1. willemite-II Si3N4 (space group I-43d): PBE+D4 (remark: doubtful: it includes the strain energy of another functional's geometry) ΔE relative to P31c 70.11 meV/atom